Simulation summary

pristine Mo(110), reaction Mo(PhEt)2 → C16H19Mo* + H* (by C-H scission; Mo(PhEt)2 = bis(ethylbenzene)molybdenum) at a full inhibitor layer of butanethiol (bound by BuSH → C4H9S* + ½ H2; 5.9 per nm²), less one molecule per cell,, 1.54 nm² cell by optB88-vdW//r2SCAN+rVV10 (remark: not checked against measurements; an unconfirmed saddle) -> activation barrier (from the adsorbed state) 1.95 eV
gaseous ZnCl(OPh), name: chloro(phenoxo)zinc by ωB97M-V//ωB97X-D3(BJ) -> C 2p share of the orbital emptied by vertical ionization 74 %, O 2p share of the orbital emptied by vertical ionization 22 %, root-mean-square radius of the orbital emptied by vertical ionization 2.0 Å
Rh (Fm-3m, No. 225), under a constant hydrostatic tension of 2 GPa, in tension along [111], other stresses relaxed, stress and strain counted from the hydrostatic state by DFT (r2SCAN) (remark: run without spin, though a magnetic state lies lower at the highest stress; past the first instability in r2SCAN) -> transverse strain (perpendicular to the load and to [1-10], at 10% tensile strain) -1.6 %, transverse strain (perpendicular to the load and to [1-10], at 12.5% tensile strain) -1.9 %, transverse strain (perpendicular to the load and to [1-10], at 15% tensile strain) -2.2 %, transverse strain (perpendicular to the load and to [1-10], at 17.5% tensile strain) -2.5 %, transverse strain (perpendicular to the load and to [1-10], at 20% tensile strain) -2.7 %, transverse strain (perpendicular to the load and to [1-10], at 22.5% tensile strain) -3.0 %
bare monoclinic ZrO2(-111), reaction HfCl3* → HfCl2* + Cl* (further dissociation; following HfCl4 → HfCl3* + Cl*; the grafted Hf is bonded to two O of the surface), 1.33 nm² cell by r2SCAN+rVV10 (remark: not checked against measurements) -> activation barrier 0.74 eV, reverse barrier 0.16 eV